| Compound | Space group | System | Theory | Remark | Result | measured |
|---|---|---|---|---|---|---|
| calcium cadmium oxide CaCd3O4 | P4/mmm | - | r²SCAN | - | density of states within about 0.4 eV of the Fermi level 0.034 states/eV per atom | - |
| barium tin niobium oxide BaSnNb2O8 | P-1 | V_Nb^{0} center, calculated in a cell of 36 atoms | HSE | - | calculated widest gap near the Fermi level 2.353 eV; calculated gap between filled and empty levels 2.353 eV; net spin moment of the cell 1 μB; largest spin moment on one atom 0.321 μB | - |
| scandium selenide ScSe2 | P-1 | isolated sheet, 3 layers thick | r²SCAN | - | ionization potential 6.27 eV | - |
| rock salt CrN | - | Au_Cr center, 1 of 16 replaced | GGA-PBEsol | not the ground state | density of states within about 0.4 eV of the Fermi level 0.942 states/eV per atom; spin polarisation near the Fermi level 54.52 %; net spin moment of the cell 33.27 μB; largest spin moment on one atom 2.087 μB | - |
| intermetallic LaIr3Zn2 | P6/mmm | B_i^{0} center, calculated in a cell of 36 atoms | GGA-PBEsol | - | density of states within about 0.4 eV of the Fermi level 0.716 states/eV per atom | - |
| intermetallic Zn7Al | Fm-3m | Si_Al center, 1 of 4 replaced | DFT-LDA | doubtful: it includes the strain energy of another functional's geometry | substitution energy 0.55 eV | - |
| zinc blende CdS | - | Sc_Cd center, 1 of 16 replaced | HSE | - | calculated widest gap near the Fermi level 2.188 eV; calculated gap between filled and empty levels 0.000 eV | undoped CdS (sphalerite, F-43m): band gap = 2.4 eV |
| intermetallic Pt2Au | I4/mmm | (110) surface plane, 9.9 Å thick | MACE-MPA-0 (machine-learned potential) | - | surface energy 1.55 J/m² | - |
| Cu3AsSe4 | I-42m | Cd substituting for Cu (site 1 of 2), 16.7% Cd | LAK | doubtful: the average over energy may be far from the value at the Fermi level itself, and can even change the other way | density of states within about 0.4 eV of the Fermi level 0.297 states/eV per atom | - |
| intermetallic ZrPdIn2 | Cmcm | - | MS1 | - | density of states within about 0.2 eV of the Fermi level 0.556 states/eV per atom | - |
| CdZn5S2Se4 | P1 | Fe substituting for Zn (site 5 of 5), 1 in 10 | MS-PBEl | doubtful: it includes the strain energy of another functional's geometry | substitution energy 0.98 eV | - |
| Ga4 O8 Si1 | C2/m | (110) surface plane, 8.5 Å thick | r²SCAN | - | electron affinity 4.86 eV | - |
| magnesium cadmium zinc selenide MgCdZnSe3 | P3m1 | - | GGA-PBEsol | - | bulk modulus 53 GPa | - |
| intermetallic Ti2MoAl8Ni | P3m1 | - | PET-OMat-S (machine-learned potential) | - | elastic constant C44 55.60 GPa; highest zone-centre vibration of the computed cell 540.5 cm⁻¹; Poisson's ratio (Hill average) 0.258; longitudinal speed of sound in a polycrystal 7.069 km/s; transverse speed of sound in a polycrystal 4.039 km/s; elastic Debye temperature 539.6 K | - |
| Ag3SbO4 | P4122 | - | SevenNet-0 (machine-learned potential) | - | energy of formation -0.68 eV per atom | - |
| KMg2Cd2As3 | R-3m | (11-20) surface, 4.4 Å film | GGA-PBEsol | - | ionization potential 4.33 eV | - |
| NbNi3 | Pmmn | (001) surface, 13.5 Å film | r²SCAN | - | density of states within about 0.2 eV of the Fermi level 0.621 states/eV per atom | - |
| calcium carbide CaC6 | P63/mmc | - | PET-OMat-S (machine-learned potential) | - | energy of formation -0.14 eV per atom | - |
| hafnium titanium nickel germanide HfTiNi2Ge4 | P4mm | - | HSEsol | - | density of states within about 0.4 eV of the Fermi level 0.479 states/eV per atom | - |
| intermetallic Pd5Au4Ag2 | P-1 | - | r²SCAN | - | lattice constant a 4.917 Å; lattice constant b 4.945 Å; lattice constant c 7.486 Å; density 14.30 g/cm³; mean distance to the nearest neighbour 2.815 Å; shortest distance between two atoms 2.814 Å | - |
| yttrium ruthenium phosphide YRu6P4 | P-6m2 | V_Ru^{0} center (11-fold site), supercell size: 33 atoms, reference: pure elements | HSE | doubtful: it includes the strain energy of another functional's geometry | defect formation energy 2.31 eV | - |
| tantalum chloride TaCl4 | C2/m | V_Cl^{0} center (site 2 of 3), Cl-rich environment, 40 atoms per supercell | r²SCAN+D3(BJ) | - | defect formation energy 3.54 eV | - |
| intermetallic MgIn2Ga2 | P4/mbm | Tl_In center, 1 of 12 replaced | AM05 | doubtful: it includes the strain energy of another functional's geometry | substitution energy 0.18 eV | - |
| Al1 As1 In5 P3 Sb2 | Pm | - | r²SCAN | - | mean distance from P to its 4 nearest neighbours 2.577 Å; mean distance from As to its 4 nearest neighbours 2.655 Å | - |
| intermetallic Sr5Ga9 | C2/m | - | HSE | - | density of states within about 0.4 eV of the Fermi level 0.304 states/eV per atom | - |
| BaPtNiAl5 | Imm2 | (100) surface, 8.2 Å film | HSE | doubtful: it includes the strain energy of another functional's geometry | surface energy 1.30 J/m² | - |
| hafnium platinum sulfide HfPt2S6 | R-3 | isolated sheet, 1 layer thick | DFT-LDA | - | ionization potential 6.34 eV | - |
| intermetallic Ti4Rh3Co | P4/mmm | Hf_Ti center (13-fold site), 1 of 16 replaced | r²SCAN | - | lattice constant a 2.993 Å; lattice constant c 13.01 Å; mean distance from the doped site to its 13 nearest neighbours 2.809 Å; change in volume per atom 1.248 % | - |
| intermetallic LaScCu4 | Cmmm | Co_Cu center, 1 of 16 replaced | r²SCAN | - | lattice constant a 4.228 Å; lattice constant b 7.319 Å; lattice constant c 6.938 Å; mean distance from the doped site to its 7 nearest neighbours 2.628 Å; change in volume per atom -0.519 % | - |
| Al2 Co1 Ir2 Mn1 Ti2 | P-4m2 | Fe_Mn center, 1 of 4 replaced | PET-OMat-S (machine-learned potential) | - | substitution energy -0.27 eV | - |
| Ga4GeSb2Se | I-42m | S substituting for Sb, 1 in 10 | r²SCAN | - | lattice constant a 5.924 Å; lattice constant c 11.91 Å; mean distance from the doped site to its 4 nearest neighbours 2.500 Å; change in volume per atom -0.719 % | - |
| O4 Si1 Zr1 | I41/amd | Se_O center, 1 of 32 replaced | r²SCAN+D3(BJ)-ATM | doubtful: the cell isn't fully relaxed | substitution energy 7.01 eV | - |